r²SCAN predicts that Pb3Sr (Pm-3m) has an interband ε2 (0.5 eV) of 136, an interband ε2 (0.75 eV) of 123, an interband ε2 (1 eV) of 102, an interband ε2 (1.25 eV) of 51, an interband ε2 (1.5 eV) of 37 and an interband ε2 (2 eV) of 14.